Mg₂SnSiO₆ (No. 12) by GGA-PBEsol (remark: doubtful: the cell and its end members may not have kept one structure) -> enthalpy of mixing ΔH_mix from the Cmcm end members MgSiO₃ and MgSnO₃ 46.17 meV/atom